Within HSE06, SrCaHg intermetallic (space group Pnma, no. 62) is found to have a formation enthalpy of -0.41 eV per atom.
When KBrO3 (R3m) is measured, the formation enthalpy is -360.2 kJ/mol (298 K). potassium bromate (KBrO3) (space group R3m, no. 160) was studied in HSE06, where its formation enthalpy equals -0.55 eV per atom.
Within r²SCAN+rVV10, cesium tetraiodomercurate (Cs2HgI4) (space group P21/m, no. 11) is found to have a formation enthalpy of -1.20 eV per atom.
MgSb2Po2I4 (space group P3m1, no. 156) was studied in HSE06+D3, where its formation enthalpy equals -0.52 eV per atom.
PbZn4Te5 (space group P3m1) was studied in r2SCAN, where its formation enthalpy equals -0.53 eV per atom.
CaPtAl6 (space group P4/mmm) was studied in PBE, where its formation enthalpy equals -0.47 eV per atom.
the strontium calcium palladium phosphide Sr2CaPd3P3 (space group P-62m, no. 189) was studied in r2SCAN, where its formation enthalpy equals -1.11 eV per atom.
Y2Mo3Sn4 (space group Immm) was studied in r2SCAN, where its formation enthalpy equals -0.39 eV per atom.
Within r2SCAN, KPN2 (space group I-42d) is found to have a formation enthalpy of -0.71 eV per atom.
Within PBE, Y2HgZn3 intermetallic (space group P6/mmm, no. 191) is found to have a formation enthalpy of -0.43 eV per atom.
Li2PdCu2 intermetallic (space group R-3m, no. 166) was studied in PBEsol, where its formation enthalpy equals -0.12 eV per atom.
CaCu5 intermetallic (space group P6/mmm, no. 191) was studied in r2SCAN, where its formation enthalpy equals -0.12 eV per atom.
(NH4)2NaAlF6 (space group Fm-3m, no. 225) was studied in r2SCAN, where its formation enthalpy equals -1.84 eV per atom.
Within r2SCAN, Mg2GaSbO6 (space group R3, no. 146) is found to have a formation enthalpy of -2.29 eV per atom.
In experiments on In2O3 (Ia-3), the formation enthalpy is -930.9 kJ/mol (298 K). Within r2SCAN, cubic indium oxide is found to have a formation enthalpy of -1.85 eV per atom.
Within r²SCAN+rVV10, Cs2Zn3GaSb4 (space group C222) is found to have a formation enthalpy of -0.36 eV per atom.
CaPtGe (space group P-6m2) was studied in PBEsol, where its formation enthalpy equals -0.86 eV per atom.
the nickel thorium fluoride NiThF6 (space group R-3, no. 148) was studied in r²SCAN+U, where its formation enthalpy equals -3.53 eV per atom.
Within r²SCAN+rVV10, lithium superoxide (LiO2) (space group C2/m, no. 12) is found to have a formation enthalpy of -0.86 eV per atom.
Zr2Te4O11Br2 (space group P-1, no. 2) was studied in r²SCAN+rVV10, where its formation enthalpy equals -1.91 eV per atom.
Within r2SCAN, the thorium iron boride ThFe2B2 (space group I4/mmm, no. 139) is found to have a formation enthalpy of -0.28 eV per atom.
LiMgPb intermetallic (space group P-62m, no. 189) was studied in r2SCAN, where its formation enthalpy equals -0.27 eV per atom.
In3PO4 (space group P63, no. 173) was studied in r²SCAN+rVV10, where its formation enthalpy equals -1.67 eV per atom.
Within r²SCAN+D4, 1T-platinum diselenide is found to have a formation enthalpy of -0.45 eV per atom.